With DD-RSH-CAM, we obtain for a tungsten interstitial defect in FeSi-type RuSi (remark: this charge state isn't settled) a distance from the W atom to its nearest neighbour, Si (charge +2) of 2.30 Å.
Calculations on a tungsten atom occupying a silicon lattice site in ordered Ge₀.₂₅Si₀.₇₅ (space group No. 115) (ordered alloy, 1c site with 4 Si nearest neighbors at an average distance of 2.36 Å) with HSE06 hybrid DFT yield a distance from the W atom to its nearest neighbour, Si (charge -1) of 2.41 Å and a displacement of the W atom from the lattice site (charge -1) of 0.04 Å.